Computed values

w-BN, (10-10) in-plane biaxial strain of -0.8% | DFT (PBEsol) | lowest Γ-point phonon frequency excluding acoustic modes (imaginary reported as negative): 468.4 1/cm | mean clamped-ion dielectric constant: 4.628; vs expt.: unstrained BN (zincblende, F-43m): electronic permittivity = 4.5
Ge2SSe, sheet, -1% biaxial strain in its plane | r2SCAN meta-GGA (remark: doubtful: it relaxed to a cell whose proportions differ from the given one's by over 8%) | lowest Γ-point phonon frequency excluding acoustic modes (imaginary reported as negative): 44.95 1/cm
Al4GaY3O12 (No. 146) | SevenNet-l3i5 (machine-learned potential) | lowest Γ-point phonon frequency excluding acoustic modes (imaginary reported as negative): 100.4 1/cm
NiCuZn2 (Pmmm) | r2SCAN meta-GGA | lowest Γ-point phonon frequency excluding acoustic modes (imaginary reported as negative): 137.7 1/cm
ordered Sn0.3Si0.7 (No. 160), (0001) in-plane biaxial strain of -1.6% | DFT (PBEsol) | lowest Γ-point phonon frequency excluding acoustic modes (imaginary reported as negative): 42.91 1/cm
Sn2AuSb2 (No. 21) | PET-OMat-S (machine-learned potential) | lowest Γ-point phonon frequency excluding acoustic modes (imaginary reported as negative): 27.01 1/cm
InAgRbCsI6 (No. 216) | DFT (PBEsol) | lowest Γ-point phonon frequency excluding acoustic modes (imaginary reported as negative): -32.81 1/cm
tetragonal ZnF2, sheared by +2.25% between the [001] and [100] axes | DFT (PBE) | lowest Γ-point phonon frequency excluding acoustic modes (imaginary reported as negative): 71.13 1/cm | mean clamped-ion dielectric constant: 2.567 | directionally averaged long-wavelength refractive index: 1.602; vs expt.: unstrained ZnF2 (rutile, P42/mnm): refractive index = 1.497 (single crystal)